We ran r²SCAN on an extra B atom in amorphous Ti60Ni40 (mean over cells, at the most stable site) (remark: a most stable site has a host atom moved to another place, and a lower one may have been missed; a learned potential made the glass) and found that its distance from B to the nearest host atom is 2.09 Å and its number of nearest neighbors of B is 8.7.